Computed values

Q: What does r²SCAN with spin–orbit coupling give for MgMn<sub>3</sub>Rh<sub>3</sub>P<sub>4</sub> (P-6m2)?
A: The m<sub>orb</sub>(Mn) for M ∥ c is 0.017 μ_B and the orbital moment μ<sub>L</sub> of Mn for spins parallel to the a axis is 0.008 μ_B.

Q: What does r²SCAN with spin–orbit coupling give for NiFeN (P4/mmm)?
A: The m<sub>orb</sub>(Fe) for M ∥ c is 0.018 μ_B and the orbital moment μ<sub>L</sub> of Fe for spins parallel to the a axis is 0.038 μ_B.

Task: estimate the r²SCAN with spin–orbit coupling result for ZrNi8Au3 (R3m).
Answer: m<sub>orb</sub>(Zr) for M ∥ c -0.007 μ_B and orbital moment μ<sub>L</sub> of Zr for spins parallel to the a axis -0.006 μ_B

Task: estimate the r²SCAN with spin–orbit coupling result for ScTiFe2 (P4/mmm).
Answer: m<sub>orb</sub>(Ti) for M ∥ c -0.019 μ_B, m<sub>orb</sub>(Fe) for M ∥ c 0.053 μ_B, orbital moment μ<sub>L</sub> of Ti for spins parallel to the a axis -0.018 μ_B and orbital moment μ<sub>L</sub> of Fe for spins parallel to the a axis 0.057 μ_B